DFT results

## BaSrOI2 (space group #46)
PBE+D3 results
remark: doubtful: it includes the strain energy of another functional's geometry
energy of formation: -2.4 eV/atom

## TaNb, thin (100)-oriented layer, parent-cubic {100} orientation, thickness of about 10 Å, with replacement of the outermost niobium by titanium
PBE+rVV10L results
work function: 3.6 eV

## MnPd4Zn (010) surface (space group #11), slab thickness = 4.1 Å
DFT-LDA results
remark: not the ground state
net moment: 0.8 μB/atom

## AlB2-type HfB2 (space group P6/mmm)
DFT (PBEsol) results
density of states within about 0.4 eV of the Fermi level: 0.098 states/eV per atom

## GeSiO4 (space group I41md), (110) surface, 4.3 Å film
DFT (PBEsol) results
electron affinity: 5.6 eV

## InGa3As4 (space group #38), Al-for-Ga substitution (site 1 of 2), substituted fraction x = 1/12
PBE0 results
computed widest gap near the Fermi level: 1.485 eV
computed gap between filled and empty levels: 1.485 eV
observed: In0.25Ga0.75As (alloy, F-43m): band gap = 1.18 eV (film, strained on GaAs, optical measurement)

## HfTi3O8 (space group #65), vanadium-for-Ti substitution (site 1 of 2), substituted fraction x = 1/6
PBEsol+U results
net spin moment of the cell: 0.999 μB
largest spin moment on one atom: 0.989 μB

## Pb2SeTe (110) surface (space group #99), slab thickness = 9.5 Å
DFT (PBEsol) results
surface energy: 0.3 J/m2

## SiGe5C2 (space group P-42m), Al substituting for Ge (next to 4 Ge), 1 in 20
DFT (PBE) results
lattice constant a: 5.089 Å
lattice constant c: 5.327 Å
mean distance from the doped site to its 4 nearest neighbours: 2.404 Å
change in volume per atom: 0.029 %

## CuGaSeTe (space group Cc)
PET-OMAD-S (machine-learned potential) results
volume: 24 Å³/atom

## rhenium ditelluride (space group #205)
MACE-MPA-0 (machine-learned potential) results
volume: 23 Å³/atom

## Pb4HfZr3O12 (space group #107)
DFT (PBEsol) results
energy of formation: -2.6 eV/atom

## TiTaNbC3 (110) surface (space group #107), slab thickness = 4.4 Å
DFT (PBEsol) results
density of states within about 0.2 eV of the Fermi level: 0.397 states/eV per atom

## YNbO4 (space group P21), neutral Li interstitial, 24-atom cell, from the pure elements
DFT (r2SCAN) results
defect formation energy: -0.2 eV

## MgLa6In (space group Cm)
PET-OMAD-S (machine-learned potential) results
remark: without LO-TO splitting
top optical phonon: 180 cm-1

## Si3Ge3N8 (space group Pm), Al substituting for Ge (site 3 of 3), 16.7% Al
DFT (PBEsol) results
remark: doubtful
net spin moment of the cell: 0.050 μB
largest spin moment on one atom: 0.100 μB

## Hf3SeS5 (space group #157)
revPBE results
mean electron mass: 0.55 m_e

## TaWC (space group P3m1)
DFT (PBE) results
density of states within about 0.4 eV of the Fermi level: 0.362 states/eV per atom

## BiSb3Te6 (space group #8), free-standing 2D crystal, 1L nanosheet
PBE+D3(BJ) results
ionization energy: 5.0 eV

## AlN (space group F-43m), (110) surface, 6.2 Å film
DFT-LDA results
remark: doubtful: it includes the strain energy of another functional's geometry
surface energy: 2.6 J/m2

## MgCd2Zn3O6 (space group #5)
B3LYP results
remark: doubtful: it includes the strain energy of another functional's geometry
energy of mixing from CdZnO2 and MgZnO2 in the P-4m2 structure: 6.355 meV/atom

## Ag4Br3Cl (space group #221)
DFT (PBEsol) results
energy of mixing from AgBr and AgCl in the Fm-3m structure: 4.442 meV/atom

## tantalum monosulfide (11-20) surface (space group #187), slab thickness = 6.5 Å
BLYP results
computed band gap: 0.0 eV

## GeSi7 (space group #215), neutral Si self-interstitial, 32-atom supercell, Si-rich conditions
DFT (PBEsol) results
defect formation energy: 3.4 eV